First-principles data

With r2SCAN meta-GGA, we obtain for CsLiZnS2 in I-4m2 an EFG tensor eigenvalue V$_{zz}$ for Cs of -4.72 ×10²¹ V/m², a η$_Q$(Cs) of 0.00, a magnitude of C$_Q$(Cs) of 0.391 MHz, a highest Cs NQR frequency of 0.084 MHz, an EFG tensor eigenvalue V$_{zz}$ for Li of -0.02 ×10²¹ V/m² and a η$_Q$(Li) of 0.00.